Simulation summary

Compound; Symmetry; Theory; Absorption of a small sphere in water (400 to 700 nm) [μm²/μm³]; Absorption of a small sphere in water (700 to 1350 nm) [μm²/μm³]
tetragonal NbNi9Sc2; No. 123; r2SCAN; 8.4; 2.0
monoclinic In5Ir2Sc4; No. 10; r2SCAN; 18; 4.9
tetragonal GaIr2SiY; No. 129; r2SCAN; 16; 6.4
orthorhombic Ga7LaZn5; No. 44; r2SCAN; 6.9; 1.6
tetragonal HfNi4P2; No. 136; r2SCAN; 18; 6.3
tetragonal Ga2LaNi2; No. 129; r2SCAN; 21; 5.6
tetragonal Ge2NpRh2; No. 139; r2SCAN; 16; 6.4
hexagonal N2Sc4SnZn; No. 187; r2SCAN; 23; 5.8
ScMgCu2; P4/mmm; r2SCAN; 25; 6.5
orthorhombic Al5InSc2; No. 38; r2SCAN; 11; 4.0
orthorhombic AlCNb3; No. 63; r2SCAN; 13; 4.6
tetragonal Ni2Sn2Zr; No. 129; r2SCAN; 14; 5.7